{"compound": "barium lead titanium oxide BaPbTi2O6", "space_group": "P4/mmm, no. 123", "method": "GGA-PBE", "atomic volume [Å³/atom]": 12.8}